DFT results

compound & case & functional & remark & mean distance from P to 4 P neighbours (for the defect's P, 64-site cell, one k-point) [Å] & mean distance from Mg to 3 P neighbours (for the defect's Mg, 64-site cell, one k-point) [Å] & net spin moment [μB] \\
\hline
ZB indium phosphide & phosphorus–magnesium defect pair (P$_\text{In}$–Mg$_\text{In}$), charge +1, Cs symmetry & DFT-r2SCAN & further local modes may be missing & 2.259 & 2.514 & 0 \\